RPBE on rescaled r²SCAN geometries run on cubic Cu (space group Fm-3m), Al-S pair (Al on Cu's site and S on Cu's site), cell with 108 lattice sites, actual separation 4.42 Å, nominal site separation 4.37 Å, 2 mutual host neighbours (remark: the same calculation in r2SCAN missed its lab check on indium's pairs in Cu and Ag) finished: binding energy (positive for attraction) = 0.010 eV
HSE06-D3(BJ) on r²SCAN+rVV10 geometries run on free-standing h-BN monolayer with one N vacancy and one B atom on its surface, the relaxed defect's two sides differ, and one is called the upper (remark: barely checked against measurements) finished: E_ads at the preferred site (vs. isolated atom, > 0 if bound) = 7.24 eV, energy relative to an adatom on the pristine sheet (at its deepest site) = -6.65 eV
RPBE on rescaled r²SCAN geometries run on cubic Al (space group Fm-3m), Cu-S pair (Cu on Al's site and S off-centre on a vacant Al site), supercell with 108 lattice sites (remark: the same calculation in r2SCAN missed its lab check on indium's pairs in Cu and Ag; takes r2SCAN's k-mesh correction, which is too large for this functional; may include binding to the vacancy beside S; may not be converged with the k-mesh) finished: binding energy (most stable structure identified, positive for attraction and negative for repulsion) = 0.096 eV
RPBE on rescaled r²SCAN geometries run on cubic NiAl (space group Pm-3m), N-O pair (N off-centre on a vacant Ni site and O off-centre on a vacant Ni site), CsCl-type, 108-site supercell, N–O distance 4.30 Å, lattice-site separation 4.96 Å, no common host neighbors, N coordinated by 4 Al and 1 Ni, O by 3 Al and 1 Ni (remark: not checked against measurements; may include binding to the vacancies beside the guests; the interaction reaches far, so further shells and periodic images may matter) finished: binding energy (positive for attraction) = 0.145 eV
RPBE on r²SCAN+rVV10 geometries run on one Au atom on free-standing monolayer h-BN with a single N vacancy (remark: the same calculation in r2SCAN+rVV10 missed its lab check) finished: binding energy at the global-minimum site with respect to the free atom, positive if bound = 2.74 eV, energy at the penetration transition state, referenced to the free atom = 1.12 eV, most favorable site energy, adatom on the perfect sheet as reference = -2.93 eV, energy of the penetration transition state referenced to the adatom on the pristine sheet = 0.93 eV
HSE06+rVV10 on r²SCAN+rVV10 geometries run on Ni adatom on free-standing 1L 1H-WS2 with one top-face S atom exchanged for O (remark: the same calculation in r2SCAN+rVV10 missed its lab check) finished: binding energy at the global-minimum site with respect to the free atom, positive if bound = 2.07 eV, energy at the penetration transition state, referenced to the free atom = 2.50 eV, most favorable site energy, adatom on the perfect sheet as reference = 0.01 eV, energy of the penetration transition state referenced to the adatom on the pristine sheet = 4.58 eV
r²SCAN+rVV10 run on Ir adatom on free-standing single-layer 1H-MoS2 under 6% biaxial tensile strain, with one S vacancy in the top face and one in the bottom face as close as possible (remark: this method missed its lab check) finished: binding energy at the global-minimum site with respect to the free atom, positive if bound = 8.30 eV, energy at the penetration transition state, referenced to the free atom = -7.95 eV, energy change on moving one Ir atom from the bulk to its most stable site = -0.72 eV, saddle-point energy for Ir permeation through the sheet, relative to bulk Ir = -0.37 eV
RPBE on r²SCAN+rVV10 geometries run on one Sb atom on free-standing monolayer 1H-WS2 with one W vacancy (remark: the same calculation in r2SCAN+rVV10 missed its lab check) finished: binding energy at the global-minimum site with respect to the free atom, positive if bound = 2.58 eV, energy at the penetration transition state, referenced to the free atom = -0.32 eV, most favorable site energy, adatom on the perfect sheet as reference = -2.68 eV, energy of the penetration transition state referenced to the adatom on the pristine sheet = -0.41 eV
r²SCAN+rVV10 run on one Li atom on a substrate-free 1T-TiS2 single layer with an isolated S vacancy in the upper atomic plane of S (remark: this method missed its lab check) finished: binding energy at the global-minimum site with respect to the free atom, positive if bound = 3.48 eV, energy at the penetration transition state, referenced to the free atom = -1.27 eV, energy change on moving one Li atom from the bulk to its most stable site = -1.86 eV, saddle-point energy for Li permeation through the sheet, relative to bulk Li = 0.35 eV, most favorable site energy, adatom on the perfect sheet as reference = 0.02 eV, energy of the penetration transition state referenced to the adatom on the pristine sheet = 2.23 eV